Computed values

formula	functional	remark	log10 of the high-pressure-limit rate constant (cm³ molecule⁻¹ s⁻¹) at 100 °C	log10 of the high-pressure-limit rate constant (cm³ molecule⁻¹ s⁻¹) at 200 °C	log10 of the high-pressure-limit rate constant (cm³ molecule⁻¹ s⁻¹) at 300 °C	log10 of the high-pressure-limit rate constant (cm³ molecule⁻¹ s⁻¹) at 400 °C
TiHCl3 + SiH4 → TiH2Cl2 + SiH3Cl (gas-phase ligand exchange)	transition-state theory with Eckart tunneling on CCSD(T)//ωB97X-D3(BJ)	not checked against measurements; its basis overbinds saddles with such heavy atoms, so the barrier is probably too low	-27.7	-24.7	-22.7	-21.3
the gas-phase ligand exchange Zr(N(CH3)2)4 + Si2H6 → ZrH(N(CH3)2)3 + CH3N(CH3)SiH2SiH3	transition-state theory with Eckart tunneling on PW6B95-D3(BJ)//ωB97X-D3(BJ)	not checked against measurements	-17.6	-17.2	-16.9	-16.7
the gas-phase abstraction MoO2Cl2 + GeH3 → MoO2Cl + GeH3Cl	transition-state theory with Eckart tunneling on PBE0-D3(BJ)//ωB97X-D3(BJ)	not checked against measurements; part of the path wasn't followed, so the barrier may be higher; overstated, as the saddle lies below the reactants	-11.9	-12.3	-12.6	-12.7
gas-phase protolysis Hf(N(CH3)2)4 + CH3CH(CH3)OH → Hf(CH3CH(CH3)O)(N(CH3)2)3 + HN(CH3)2	transition-state theory with Eckart tunneling on ωB97M-V//ωB97X-D3(BJ)	this method missed its lab check on rates; overstated, as the saddle lies below the reactants	-10.1	-11.3	-12.2	-12.8
protolytic elimination of CH4 from AlH(CH3)2 + H2 to form AlH2(CH3) in the gas phase	transition-state theory with Eckart tunneling on r2SCAN-D4//ωB97X-D3(BJ)	the same calculation in ωB97M-V missed its lab check on rates	-24.6	-22.0	-20.3	-19.1
gas-phase abstraction Rh(EtCp)(CO)2 + O → Rh(cyclo[C(CH2CH2)CHCHCHCH])(CO)2 + OH	transition-state theory with Eckart tunneling on PW6B95-D3(BJ)//ωB97X-D3(BJ)	not checked against measurements; overstated, as the saddle lies below the reactants	-9.3	-9.6	-9.9	-10.2
GeCl4 + In(CH3)3 → GeCl3CH3 + In(CH3)2Cl (gas-phase ligand exchange)	transition-state theory with Eckart tunneling on PBE0-D3(BJ)//ωB97X-D3(BJ)	not checked against measurements	-24.8	-22.8	-21.5	-20.6
the gas-phase silylation NbH3Cp2 + Si2H6 → NbH2(SiH3)Cp2 + SiH4	transition-state theory with Eckart tunneling on PW6B95-D3(BJ)//ωB97X-D3(BJ)	not checked against measurements	-38.1	-33.2	-29.9	-27.6